Simulation summary

* CsHO (100) surface [Pnma], film 11.0 angstroms in thickness: HISS+SOC CBM depth below vacuum 0.57 eV
* KGaSe2 (001) surface [C2/c], film 21.4 angstroms in thickness: optB88-vdW CBM depth below vacuum 2.76 eV
* ordered ZnS0.4Se0.2Te0.4 (11-20) surface [R3m], film 6.0 angstroms in thickness: N12 CBM depth below vacuum 3.22 eV
* TlGeF2Br [P2_1/m], sheet, N = 3 layers: HISS+SOC (remark: doubtful: the cell may not be fully relaxed) CBM depth below vacuum 2.96 eV
* Al2B2P3As [P3m1], (11-20) surface, 3.5 Å film: GGA-PBEsol CBM depth below vacuum 4.28 eV
* CaTiO3 (10-11) surface [R-3], film 8.7 angstroms in thickness: r2SCAN+rVV10 CBM depth below vacuum 1.14 eV
* BiNbO4 (010) surface [C2/c], film 16.8 angstroms in thickness: r²SCAN CBM depth below vacuum 4.67 eV
* GeO2, (001) film, approximately 10 Å thick: GGA-PBEsol CBM depth below vacuum 5.79 eV